Calculations on hafnon (hafnium silicate) with DFT-PBEsol yield a depth of the electron polaron eigenvalue below the CBM from the polaron equations of 1.20 eV, a maximum atomic displacement around the self-trapped electron of 0.08 angstrom, an RMS electron polaron radius of 2.1 angstrom, an energy gain on electron self-trapping from the first-principles polaron equations of 0.44 eV, a hole polaron level depth ε$_{pol}$ − E$_{VBM}$ from the first-principles polaron equations of 1.57 eV and a maximum atomic displacement around the self-trapped hole of 0.14 angstrom.